Simulation summary

We ran DFT (PBEsol) on a neutral native tellurium interstitial in PtTe (space group R-3m, #166) (28-atom cell, Pt-rich) (remark: doubtful: it includes the strain energy of another functional's geometry) and found that its defect formation energy is 2.08 eV.
When a neutral cobalt vacancy in KCo₂In₉ (space group P6/mmm, #191) (24-atom cell, from the pure elements) is calculated with DFT (PBE) (remark: doubtful), the defect formation energy is 0.54 eV.